When an O atom (bonded to 2 In and 1 Ga; 3.68 Å from the defect) at interstitial H (charge +1; as a hydroxyl; nearest metals Zn at 2.4 Å, In at 2.7 Å, In at 2.9 Å, Zn at 2.9 Å and In at 2.9 Å) in amorphous form of InGaZnO4 is calculated with DFT-r2SCAN (remark: such values missed their lab check; a learned potential made the glass; includes a lasting rearrangement of the glass), the quadrupole coupling C_Q of ¹⁷O is 4.93 MHz and the field-gradient asymmetry η is 0.33.
When Sn_Hf–V_O in m-HfO2 (charge +1, spin 1/2, on the O site with 3 Hf at a mean 2.08 Å, about C1 symmetry, nucleus: O with 3 Hf at 2.06 to 2.09 Å, 3.54 Å from the atom with the most spin) is calculated with r2SCAN on HSE06 geometries (remark: this charge is never the stable one), the net spin on the atom (in its Voronoi cell) is 0.030 electrons.
We ran transition-state theory on rev-vdW-DF2//r2SCAN+rVV10 on the reaction Ru(PhEt)(Et-chd·H)* + H2 → RuH(PhEt)* + Et-chd·H2 on a-SiO2 with 4.1 OH groups per nm² after chemisorption of Ru(PhEt)(Et-chd) at a surface O-H site to form O-Ru(PhEt)(Et-chd·H)* (surface cell area 1.45 nm², p = 10 Pa) (remark: not checked against measurements; a higher saddle may lie on the way; a lower path may exist; one patch of a glass that a learned potential made; the precursor's own reaction is doubtful; the slab has a lower form) and found that its Arrhenius activation energy of the reaction from the adsorbed state (250 °C) is 0.84 eV, its log10 of the rate constant of the reaction from the adsorbed state in s⁻¹ (250 °C) is 3.5, its log10 of the reverse rate constant in s⁻¹ (250 °C) is 3.5 and its log10 of the reaction probability per collision (250 °C) is -9.7.
When the reaction acetone → C3H5O* + H* (by C-H scission) on Ru (0001), bare (1.01 nm² surface unit cell) is calculated with optB88-vdW//r2SCAN+rVV10 (remark: not checked against measurements), the reaction energy (from the separated reactants to the adsorbed products, with the surface annealed) is -1.48 eV.
We ran ωB97M-V//r2SCAN+rVV10 on thiophene adsorbed on Si(100)-(2×1), with one Cl on each dimer atom (coverage 0.85 per nm², intact) (remark: not checked against measurements) and found that its adsorption energy (negative if bound) is -0.30 eV.
We ran transition-state theory on optB88-vdW//r2SCAN+rVV10 on MoO2Cl2 adsorbed on a full inhibitor layer of trichloro(propyl)silane (bound by Si(nPr)Cl3 → SiC3H7* + 3 Cl*; 2.0 per nm²) on Mo (110), bare (1.54 nm² surface unit cell) (remark: not checked against measurements; it binds more strongly between the inhibitors; rates may be too high at low temperature; with estimated vibrations) and found that its Arrhenius activation energy of molecular desorption (400 °C) is 0.56 eV, its log10 of the rate constant of molecular desorption in s⁻¹ (250 °C) is 11.0, its log10 of the rate constant of molecular desorption in s⁻¹ (400 °C) is 12.2 and its log10 of the rate constant of molecular desorption in s⁻¹ (550 °C) is 13.0.